N(ads) on bare Rh(111), atomic adsorption, coverage 1.01 per nm² by rev-vdW-DF2 -> shortest bond from adsorbate N to surface Rh 1.89 Å